Simulation summary

Within HSE06 hybrid DFT, Cu on Zn's site next to Na on Zn's site in wurtzite ZnO (P63mc) (charge -1, spin 1/2, about Cs symmetry, nucleus: Zn with 4 O at 1.92 to 1.98 Å, 3.2 Å from the atom with the most spin, mean of 2 alike) (remark: the isotropic part lacks core polarization) is found to have a principal component of A(⁶⁷Zn) with the smallest absolute value of -2.05 MHz, an intermediate-magnitude principal value of the ⁶⁷Zn hyperfine tensor of -2.14 MHz and a ⁶⁷Zn HFC tensor eigenvalue of greatest magnitude of -3.00 MHz.

Zn incorporated on the Ge sublattice in rutile germanium oxide (charge 0, spin 1, about Cs symmetry, nucleus: Zn with 6 O at 1.94 to 2.09 Å, part of the defect, 2.09 Å from the atom with the most spin) was studied in HSE06 hybrid DFT (remark: the isotropic part lacks core polarization), where its principal component of A(⁶⁷Zn) with the smallest absolute value equals -11.0 MHz, its intermediate-magnitude principal value of the ⁶⁷Zn hyperfine tensor equals -41.1 MHz and its ⁶⁷Zn HFC tensor eigenvalue of greatest magnitude equals -45.5 MHz.